Calculated properties

When the reaction SbH3(g) → SbH2* + H* (dissociative adsorption; SbH2 goes to the Sn atom and H to the Ge atom) at the two atoms of one dimer (bare Ge and bare Sn) on H/Ge(001)-(2×1), H-covered everywhere but the reaction site (2.56 nm² supercell) is calculated with RPBE//r2SCAN+rVV10 (remark: r2SCAN+rVV10 missed its lab check on barriers; one fragment hasn't reached its own site; other bonds change too), the reverse activation energy is 0.92 eV.
When an O atom (of a hydroxyl; neighbours Ga at 1.93 Å (which has 5 O), In at 2.21 Å (6 O), Ga at 2.34 Å (5 O); H at 0.983 Å; 0.98 Å from the defect) at interstitial H (charge +1; as a hydroxyl; nearest metals Ga at 2.4 Å, In at 2.6 Å, Ga at 2.8 Å, Ga at 2.9 Å and In at 3.0 Å) in amorphous In-Ga oxide (In:Ga = 2:1) is calculated with HSE06 ΔSCF on r2SCAN geometries (remark: a learned potential made the glass; without the cell's charged background, about 0.2 eV higher per unit of positive charge), the O 1s XPS binding energy shift vs. the mean over O atoms in the defect-free film is 1.46 eV.
When a titanium-for-boron substitution (Ti$_{\mathrm{B}}$) in zinc-blende BN (charge 0, spin 1/2, about D2d symmetry, nucleus: N with 3 B at 1.52 to 1.53 Å and 1 Ti at 1.85 Å, 1.85 Å from the atom with the most spin, mean of 4 alike) is calculated with HSE06, the local p-channel spin population (PAW-sphere projection) is -0.007 electrons.
When an O atom (bonded to 1 Ga and 2 Zn; 2.97 Å from the defect) at interstitial H (charge -1; as H on metal; nearest metals Zn at 1.6 Å, Zn at 1.7 Å, Ga at 3.2 Å, Ga at 3.2 Å and Ga at 3.5 Å) in a-Ga-Zn-O (cation ratio Ga:Zn = 1:1) is calculated with r2SCAN (remark: not checked against measurements; a learned potential made the glass; usually not the lowest form at this charge; includes a lasting rearrangement of the glass; without the cell's charged background, about 0.2 eV higher per unit of positive charge; with the core hole its sign may differ), the O 1s binding energy shift in the initial-state approximation, relative to the O mean in the pristine film is -0.26 eV and the O 1s BE shift (initial state only, same atom, defective minus pristine) is 0.06 eV.
We ran HSE06 on a technetium-for-titanium substitution (Tc$_{\mathrm{Ti}}$) in rutile (TiO$_2$) (spin state with total moment 2 μB for defect charge -1 and 3 μB for defect charge -2) (remark: depends on the cell's size) and found that its ε(1-/2-) − E$_v$ is 3.06 eV and its E$_c$ − ε(1-/2-) is 0.36 eV.
When the etch step Cl2(g) → Cl (held as an anion, near the surface but with no covalent bond to it) + Cl (on the site's neighbour Si), with the surface's Si-Si parted, and Si-H formed (the first reaction of Cl2 near the Si-Si chain bond of (*Si)(*SiH)2SiH) on Si(110), with one H on each top Si atom (1.25 nm² cell) is calculated with HSE06-D3(BJ)//r2SCAN+rVV10 with a CCSD(T) cluster correction (remark: not checked against measurements), the initial-state adsorption energy E$_{ad}$ (negative for binding) is -0.12 eV.
When the reaction Hf* + 4 F* + 3 Si(CH3)3(OCH3)(g) → Hf vacancy + HfF(OCH3)3(g) + 3 SiF(CH3)3(g) at a top Hf atom (originally bonded to 6 F) on a-HfF$_4$ (1.39 nm² supercell) is calculated with HSE06-D3(BJ)//r2SCAN+rVV10 (remark: r2SCAN+rVV10 missed its lab check on which materials etch; one site of one small amorphous model), the overall energy of reaction per atom etched is 2.38 eV.
We ran r2SCAN+rVV10 on the band of the antisymmetric C-H stretch of CH3 bonded to N (the higher in wavenumber of 2 such; 5 modes per cell) at the reacting site after the step O-H* + Hf(NMe2)4 → O-Hf(NMe2)3* + HNMe2 on AlN(10$\bar{1}$0) surface with each top-layer Al capped by one OH and each top-layer N by one H (0.9 nm² surface cell) (remark: noisy force constants; the product may have lower forms) and found that its ν̃_harm of the band's lowest-wavenumber component is 3030 cm^-1, its ω$_{harm}$ (highest mode of the band) is 3072 cm^-1, its harmonic frequency (E ⊥ surface) is 3032 cm^-1 and its harmonic wavenumber for an electric field parallel to the surface is 3056 cm^-1.